Calculated properties

Crystal, Symmetry, Case, Method, Remark, Result
α-quartz silica, P3221, "Fe_{i} center, charge +2, spin 2, about C1 symmetry, nucleus: O with 2 Si at 1.67 Å and 1 Fe at 2.01 Å, 2.01 Å from the atom with the most spin, mean of 2 alike", r²SCAN on HSE06 geometries, -, ¹⁷O nuclear quadrupole coupling e²Qq/h -4.32 MHz; Voronoi atomic spin population ρ 0.067 electrons
HfSiO4 (hafnium silicate), I41/amd, "Al_{Si} center, charge +1, spin 1, about C2 symmetry, nucleus: O with 1 Si at 1.63 Å and 2 Hf at 2.13 to 2.27 Å, 2.79 Å from the atom with the most spin, mean of 2 alike", r²SCAN on HSE06 geometries, "a lower, rearranged state exists", ¹⁷O nuclear quadrupole coupling e²Qq/h -2.30 MHz; Voronoi atomic spin population ρ 0.036 electrons
m-zirconia, -, "N_{i} center, charge -2, spin 1/2, about C1 symmetry, nucleus: O with 3 Zr at 2.05 to 2.19 Å and 1 N at 2.20 Å, 2.2 Å from the atom with the most spin", r²SCAN on HSE06 geometries, this charge is never the stable one, ¹⁷O nuclear quadrupole coupling e²Qq/h 0.89 MHz; Voronoi atomic spin population ρ 0.172 electrons
baddeleyite-type hafnium oxide, -, "C_{O} center, charge +3, spin 1/2, on the O site with 3 Hf at a mean 2.08 Å, about C1 symmetry, nucleus: O with 4 Hf at 2.12 to 2.28 Å, 2.52 Å from the atom with the most spin", r²SCAN on HSE06 geometries, -, ¹⁷O nuclear quadrupole coupling e²Qq/h -1.02 MHz; Voronoi atomic spin population ρ 0.025 electrons
MgO (magnesium oxide), -, "V_{Mg} center, charge +1, spin 3/2, about C2v symmetry, nucleus: O with 6 Mg at 2.07 to 2.14 Å, 2.94 Å from the atom with the most spin, mean of 8 alike", r²SCAN on HSE06 geometries, "HSE06, which gave the structure, may spread the hole too far", ¹⁷O nuclear quadrupole coupling e²Qq/h -0.68 MHz; Voronoi atomic spin population ρ 0.036 electrons
wurtzite ZnO, P63mc, "Co on Zn's site, charge 0, spin 3/2, about C3v symmetry, nucleus: O with 4 Zn at 1.97 to 1.98 Å, 4.98 Å from the atom with the most spin, mean of 9 alike", r²SCAN on HSE06 geometries, -, ¹⁷O nuclear quadrupole coupling e²Qq/h 0.07 MHz; Voronoi atomic spin population ρ 0.002 electrons
InGaZnO4 (IGZO), P2/m, "N_{O}-Sn_{Ga} pair, Ga and Zn ordered in rows, charge +1, spin 1/2, on the O site with 2 Ga and 2 Zn at a mean 2.03 Å, about C1 symmetry, nucleus: O with 2 Ga at 1.88 to 2.23 Å and 2 Zn at 1.95 to 1.99 Å, 2.72 Å from the atom with the most spin", r²SCAN on HSE06 geometries, -, ¹⁷O nuclear quadrupole coupling e²Qq/h 3.01 MHz; Voronoi atomic spin population ρ 0.051 electrons
rutile tin dioxide, -, "Ga_{Sn} center, charge 0, spin 1/2, about C2v symmetry, nucleus: O with 2 Sn at 2.19 Å and 1 Ga at 2.20 Å, with the most spin", r²SCAN on HSE06 geometries, -, ¹⁷O nuclear quadrupole coupling e²Qq/h -8.42 MHz; Voronoi atomic spin population ρ 0.686 electrons
monoclinic gallium oxide, -, "Al_{Ga}-V_{Ga} pair, charge -1, spin 1, on the Ga site with 4 O at a mean 1.84 Å and the Ga site with 4 O at a mean 1.84 Å, about C2h symmetry, nucleus: O with 4 Ga at 1.88 to 2.10 Å, 2.73 Å from the atom with the most spin, mean of 4 alike", r²SCAN on HSE06 geometries, -, ¹⁷O nuclear quadrupole coupling e²Qq/h -2.15 MHz; Voronoi atomic spin population ρ 0.031 electrons
alpha-alumina, -, "C_{O} center, charge -1, spin 1/2, about C2 symmetry, nucleus: O with 4 Al at 1.80 to 2.09 Å, 2.64 Å from the atom with the most spin, mean of 2 alike", PBEsol on HSE06 geometries, "the sign means little, as η is near 1", ¹⁷O nuclear quadrupole coupling e²Qq/h -1.82 MHz
Si2N2O, Cmc21, "vacancy of N next to a vacancy of Si, charge +1, spin 1, about C1 symmetry, nucleus: O with 2 Si at 1.61 to 1.65 Å, 6.53 Å from the atom with the most spin", r²SCAN on HSE06 geometries, -, ¹⁷O nuclear quadrupole coupling e²Qq/h -5.48 MHz; Voronoi atomic spin population ρ 0.020 electrons
HfZrO4, Pc, "vacancy of O, polar orthorhombic phase, Hf and Zr in alternate (001) planes, charge -1, spin 1/2, on the O site with 2 Hf and 2 Zr at a mean 2.19 Å, about C1 symmetry, nucleus: O with 2 Hf at 2.04 to 2.12 Å and 1 Zr at 2.15 Å, 4.39 Å from the atom with the most spin", r²SCAN on HSE06 geometries, -, ¹⁷O nuclear quadrupole coupling e²Qq/h 1.28 MHz; Voronoi atomic spin population ρ 0.029 electrons
quartz-type germanium dioxide, -, "B_{Ge} center, charge 0, spin 1/2, about C1 symmetry, nucleus: O with 2 Ge at 1.74 to 1.75 Å, 2.89 Å from the atom with the most spin", r²SCAN on HSE06 geometries, -, ¹⁷O nuclear quadrupole coupling e²Qq/h -7.24 MHz; Voronoi atomic spin population ρ 0.017 electrons